Calculated properties

| crystal | symmetry | case | method | remark | result |
|---|---|---|---|---|---|
| transition state of the gas-phase ligand exchange Co(tmeda)Cl2 + SiH2Cl2 → CoH(tmeda)Cl + SiHCl3 | - | quartet path; tmeda: tetramethylethylenediamine | ωB97X-D3(BJ) | - | magnitude of the imaginary vibrational frequency 29 cm-1; Co···Si separation in the additional bonding contact between the reactants 2.88 Å; Mayer bond order of the additional Co–Si bond between the two reactants 0.22; net Hirshfeld charge on the first reactant moiety 0.26 e; net spin population on the first reactant fragment 2.92 |
| indium zinc oxide (amorphous, 1 In per 5 Zn) | - | O atom (bonded to 4 Zn at 1.90 to 2.06 Å), quenched structure 6, no defects | HSE06 on r2SCAN geometries | such values missed their lab check; a learned potential made the glass | C_Q(¹⁷O) -2.68 MHz |
| α-cristobalite SiO2(101) slab with single (Q3) silanols at a coverage of 4.9 nm⁻² | - | surface O atom (bonded to H and Si, and to Hf of the adsorbate; level with the adsorbate-free surface's top heavy atom) beside the adsorbed product of the step O-Hf(NEt2)3* + H2S → O-Hf(NEt2)2(SH)* + HNEt2 (earlier: Hf(NEt2)4 binds at O-H and loses NEt2 as HNEt2), surface concentration Γ = 0.61 nm⁻² | PBEsol ΔSCF on r2SCAN+rVV10 geometries | its lab check passed, but had no case like this; the product may have lower forms | O 1s BE (vs. E_vac of the adsorbate-free surface, one-point calibration to experiment) 538.74 eV; O 1s core-level shift with respect to the substrate line 0.79 eV |
| GaAs(110), with one OH on each top Ga and one H on each top As | - | etch step *Ga + *AsH2 + HBr(g) → *Ga-Br + AsH3(g) (HBr turning AsH2 into AsH3; once the site has reacted with 1 HBr), 1.35 nm² cell | HSE06-D3(BJ)//r2SCAN+rVV10 | not checked against measurements; other bonds change too; the surface is metastable, as it has a lower form | overall reaction energy at the most favorable site found, separated reactants to separated products -0.27 eV |
| 4H-SiC | #186 | Cl-on-C substitution next to an Al-on-Si substitution (Cl_{C}–Al_{Si}), 4H, charge state +1, spin 1/2, hh configuration on C and Si sites, near-Cs symmetry | DD-PBE0 on HSE06 geometries | - | sum of Al atomic spin populations 0.00 electrons; sum of C atomic spin populations 0.27 electrons; sum of Cl atomic spin populations 0.02 electrons; sum of Si atomic spin populations 0.71 electrons |
| polar orthorhombic (Pca21) HfO2 with N on 3.12% of the anion sites and compensating vacancies on 1.56% of the O sites | - | (001) film at -2% biaxial strain, Hf32O61N2 cell, single domain, axis 1 the long one and 3 along the polarization as counted from fluorite | PBEsol | not checked against measurements | stiffness coefficient C44 88 GPa; stiffness coefficient C55 98 GPa; stiffness coefficient C66 139 GPa |
| C_O with added H near the a-Al2O3/a-InGa3Zn2O8 interface | - | 1.0 Å from interface 1 on the amorphous InGa3Zn2O8 side | r²SCAN | one site in one model; one charge is only metastable; the glass itself may hold the carrier; the passivant doesn't stay bonded at the defect; includes a wider rearrangement of the stack; the same calculation in HSE06 missed its lab check | (+1/0) charge transition level above the a-InGa3Zn2O8 VBM 1.78 eV |
| tetragonal ZrSiO4 | #141 | La-on-Zr substitution (La_{Zr}), charge 0, spin 1/2, about C1 symmetry, nucleus: O with 1 Si at 1.66 Å and 2 Zr at 2.21 to 2.30 Å, 2.27 Å from the atom with the most spin | HSE06 | the defect's images may have set the spin's place | smallest-magnitude principal value of the ¹⁷O hyperfine tensor 2.91 MHz; ¹⁷O HFC principal value Aii (second largest in magnitude) 4.39 MHz; ¹⁷O principal hyperfine coupling constant (largest in magnitude) -166 MHz; core contribution to the ¹⁷O Fermi contact term 47.8 MHz |
| TiAl | P4/mmm | L10 structure, in uniaxial strain normal to (001), lateral lattice held | RPBE | not checked against measurements; in r2SCAN an instability sets in before the peak | ideal strength with lateral strains fixed at zero (first peak in true stress) 25.0 GPa; engineering strain at the peak of the tensile stress–strain curve 33 % |
| Rh atom dissolved interstitially in amorphous Ta3N5 | - | q = +1 e, averaged over the simulation cells | HSE06 on r2SCAN geometries | not checked against measurements; a learned potential made the glass | barrier to diffuse 10 Å from its lowest-energy site 2.77 eV |
| near-interfacial O_i defect in the SiO2-on-4H-SiC(11-20) structure | - | 1.7 Å inward from interface 1 in amorphous SiO2, bonded to 1 O + 1 Si at q = 0 and to 2 Si at q = -2 | HSE06 | one site in one model; its rebonding leaves an atom further out short of a bond; its depth differs with its charge | total spin magnetic moment (q = -2) 0.00 μB; shortest bond length of the O atom, to Si, charge state -2 1.610 Å; net atomic charge on the O atom from IAO population analysis, charge state -2 -0.92 e |
| CHCCCHCHC adsorbed on Rh(211) precovered with 5.6 O per nm² | - | 1.07 nm² cell | optB88-vdW//rev-vdW-DF2 | the same calculation in rev-vdW-DF2 missed its lab check on clean surfaces; the layer rearranges into a higher form than its reference, and a lower one may exist; the search may have missed a lower arrangement of the layer | formation energy relative to CH4(g) and H2(g) 7.28 eV; adsorption energy penalty vs. the clean surface (positive = weaker binding) 1.21 eV |
| amorphous Ga-Zn oxide (Ga:Zn = 1:5) | - | Zn atom (bonded to 4 O at 1.96 to 2.04 Å), defect-free, quenched sample 7 | HSE06 on r2SCAN geometries | such values missed their lab check; a learned potential made the glass | ⁶⁷Zn NQCC (C_Q) 16.6 MHz |
| AlN | - | Ti-on-Al substitution next to a Hf-on-Al substitution (Ti_{Al}–Hf_{Al}), charge +1, spin 1/2, about Cs symmetry, nucleus: Hf with 5 N at 2.01 to 2.90 Å, part of the defect, 3.15 Å from the atom with the most spin | HSE06 | hardly checked against measurements for such a metal; the isotropic part lacks core polarization | ¹⁷⁷Hf isotropic hyperfine parameter a_iso -4.64 MHz; axial part (A∥ − A_iso)/2 of the ¹⁷⁷Hf hyperfine tensor 1.55 MHz |
| clean ZrN(100) surface | - | ordered monolayer of the amine C6H7N (R-NH2 → RNH2*, R = phenyl), 3.82 × 10¹⁴ molecules/cm², 2 per cell | rev-vdW-DF2 | this kind of calculation missed its lab check; such tilts were far too large | mean θ_tilt (tail axis to surface normal) 54.5 ° |
| cubic Ir | #225 | W impurity on the (111) surface, unreconstructed stepped (332) surface, 12.5 Å wide terraces, close-packed B steps with triangular microfacets, one first-layer Ir at the terrace center replaced by W every 8.1 Å parallel to the step | r2SCAN+rVV10 on rescaled PBEsol geometries | - | W magnetic moment 0.0 μB |
| ZnSnO3 in non-crystalline form | - | reaction Sn-O + HF → Sn-F + H-O of one molecule with one Sn-O bond, single 2.05 Å bond picked for low TS energy, attacked Sn 6-fold coordinated by O, leaving O 3-fold coordinated by Sn with its other bonds at 109° and 144° to this one | rev-vdW-DF2 on r2SCAN+rVV10 geometries | not checked against measurements; a learned potential made the glass; the search is unsure in glasses with a metal; the energy may include a settling of the glass | initial-state energy (molecule next to the bond) referenced to the free gas and the bare glass -0.15 eV |
| cubic diamond (C) | - | H at an interstitial site next to a C interstitial (H_{i}–C_{i}), charge 0, Cs symmetry, atom: the defect's C, with 1 H and 3 C as neighbours | r²SCAN | - | largest eigenvalue of the on-site force-constant matrix (all other atoms held fixed) 93.4 eV/Å²; middle eigenvalue of the on-site force-constant matrix with all other atoms held fixed 70.6 eV/Å²; lowest eigenvalue of the single-atom Hessian (all other atoms frozen) 61.3 eV/Å² |
| otherwise clean pseudomorphic Si0.5Ge0.5(001)-2×1 on Si (−2.0% in-plane strain) | - | reaction Al(CH3)2* → AlCH3* + CH3* (decomposition of an adsorbed fragment; the group's CH3 moves to a surface Si atom that is three or more bonds from its site, and its Al atom bonds to a surface Si atom that is two bonds from its site) at the two atoms of one dimer (Si-Al(CH3)2 and Si-CH3), lateral cell area of 2.36 nm² | r2SCAN+rVV10 | this method missed its lab check on barriers; a state with two lone dangling bonds may have a lower, spin-polarized form; one random arrangement of the alloy; the surface rearranged as it relaxed | reaction barrier referenced to the starting point of the path 0.45 eV; reverse reaction barrier 1.30 eV |
| [Ru(C6H5N3)2(H2O)4]³⁺(aq) | - | octahedral, doublet, ligand bound by 2 ring N, protonated at ring N ×2; ligand, in any protonation state: benzotriazole | B3LYP-D4/C-PCM with no outer waters | - | highest harmonic frequency 3784 cm-1 |
| monoclinic As2Se3 | #14 | Co at an interstitial site (Co_{i}) | HSE06 | a lower state may be missing; less sure for a partly filled d or f shell; this method missed its lab check | trap level Et − Ev (2+/1+) 0.56 eV; trap depth Ec − Et (2+/1+) 1.48 eV; trap level Et − Ev (1+/0) 1.64 eV; trap depth Ec − Et (1+/0) 0.40 eV |
| the transition state of the gas-phase ligand exchange Ni(CH2CHCH2)2 + SiH3N(CH3)2 → Ni(CH2CHCH2)(N(CH3)2) + SiH3CH2CHCH2 | - | singlet path, step 2 of 2 | ωB97X-V | - | d(Si–C) for the bond formed by the reaction 1.89 Å; Si-C MBO (bond formed on reaction) 1.03 |
| heavily lead-doped Si3Ge (P-4m2) with 12.5% germanium-site substitution (1.5×10²¹ cm⁻³) | - | ordered alloy, periodically repeated neutral dopants, lattice constants fixed at the undoped r2SCAN values, no SOC | TASK on r2SCAN geometries | not checked against measurements | electron–dopant coupling strength (RMS matrix element × cell volume, Δk = 1.14 Å⁻¹, 0.20 eV from the CB edge) 59 eV Å³ |
| amorphous HfO2 on an amorphous InGaZnO4 substrate | - | O atom (bonded to 1 Ga at 1.84 Å and 2 In at 2.12 to 2.17 Å; 5.5 Å from the defect's centre; 3.4 Å into the amorphous InGaZnO4 from the other interface) at an O vacancy (charge 0; 6.5 Å into the amorphous InGaZnO4 from the interface) in a stack | HSE06 ΔSCF | atoms' shifts narrowly missed their lab check; one small model of the interface | O 1s CLS vs. the same atom with the defect absent -0.09 eV |
| SiH3N(CH3)2* → N(CH3)2* + SiH3* on silicon-terminated tetragonal MoSi2(112) with 2.4 preadsorbed (CH3)3CN/nm² | - | lateral cell area: 1.65 nm² | RPBE//rev-vdW-DF2 | DFT didn't follow the whole path; the reactant is unbound in this method, so this means little | barrier height from the adsorbed reactant to the transition state 2.23 eV |
| In3AlAs4 | P-43m | K on Al's site, an ordered alloy | r2SCAN+rVV10 | the spin is unsure | N_unpaired (q = +1) 1; N_unpaired (q = 0) 2; N_unpaired (q = -1) 1; N_unpaired (q = -2) 0.0; μ_K in the PAW sphere at defect charge state q = +1 0.02 μB; μ_K in the PAW sphere at defect charge state q = 0 0.07 μB |
| bare TiN(100) | - | Si atom (in Br3Si; bonded to 3 Br, and to Ti of the surface) of reacted SiBr4 (split into Br3Si (on Ti) and Br (on Ti)), coverage 0.86 per nm² | r2SCAN ΔSCF on r2SCAN+rVV10 geometries | its lab check passed, but had no case like this; other products may be lower | EB(Si 2p3/2) (EF = 0, calibrated to one experimental line) 101.65 eV |
| HfZrO4 | #7 | Fe-on-Hf substitution (Fe_{Hf}), net magnetization 4 μB (q = +2), 5 μB (q = +1), metastable geometry for q = +2 | DD-r2SCAN | the same atoms are lower as another defect; may be a broken-symmetry spin state; the spin is unsure; the host itself traps this carrier about as well | trap level Et − Ev (2+/1+) 0.77 eV; trap depth Ec − Et (2+/1+) 5.56 eV |
| Cu(dmap)2 adsorbed on Al/Cu-terminated η2-CuAl(001) (axes b < c < a) | - | dmap: 1-dimethylamino-2-propoxide | detailed balance with unit sticking on rev-vdW-DF2 | this method missed its lab check on binding energies | log10 of the desorption rate constant in s⁻¹ at 200 °C -32.7; log10 of the desorption rate constant in s⁻¹ at 300 °C -23.6; log10 of the desorption rate constant in s⁻¹ at 400 °C -17.2 |
| OH⁻ attack on the Ge-O bond of Ge(OH)3-OH in water | - | 1 M etchant, 3 more waters treated explicitly, associative channel | r2SCAN-D4/SMD//B3LYP-D4 | this method missed its lab check | G_rel of the reactant complex (RC) at 25 °C, with the infinitely separated reactants set to zero -12.6 kJ mol⁻¹; free energy of TS1 (Ge–O formation with H transfer) relative to the isolated reactants at 25 °C 15.3 kJ mol⁻¹; Gibbs energy of the addition intermediate at 25 °C measured from the isolated reactants -18.2 kJ mol⁻¹; free energy of the second transition state (Ge–O bond breaking and 2 hydrogen transfers) with respect to the isolated reactants at 25 °C 20.0 kJ mol⁻¹; Gibbs free energy change from the separated reactants to the product complex at 25 °C -11.9 kJ mol⁻¹ |
| tetragonal TaAl3 | #139 | D0₂₂ structure, (001)[010] shear at a constant hydrostatic pressure of 4 GPa, other stresses relaxed, stress and strain measured from the pressurized state | r²SCAN | past the first instability in r2SCAN | true shear stress τ at γ = 24.5% 21.1 GPa; true shear stress τ at γ = 28% 21.8 GPa; true shear stress τ at γ = 30% 21.9 GPa; true shear stress τ at γ = 31.5% 21.9 GPa; true shear stress τ at γ = 32.4% 21.6 GPa; true shear stress τ at γ = 33.2% 20.6 GPa |
| RhSi | Pnma | Ag migration by the interstitial mechanism, axes b < a < c | r²SCAN | - | net Bader charge of the Ag atom in the transition state -0.81 e; m_Ag at the TS 0 μB; defect relaxation volume in the saddle-point configuration 22.7 Å³; minimum Ag-Si distance at the transition state 2.24 Å; minimum Ag-Rh distance at the transition state 2.56 Å |